Compound  Symmetry  System  Method  Result
IrMoO5  Amm2  (110) surface, 6.8 Å film  DFT-PBE  density of states within about 0.2 eV of the Fermi level 0.338 states/eV per atom
HgZnSSe  R3m  neutral Hg vacancy (site 2 of 4), 48-atom cell  DFT-PBEsol  mean outward shift of the defect site's first shell of neighbours -0.373 Å; largest shift of a host atom 0.441 Å
trigonal Ti$_3$CN$_2$  P-3m1, #164  -  MACE-MPA-0 (machine-learned potential)  lowest optical phonon at the zone centre (negative if imaginary) 151.8 cm⁻¹
Cd3SSeTe  Imm2  (100) surface, 8.9 Å film  HSE06@PBE  calculated smallest direct gap 1.822 eV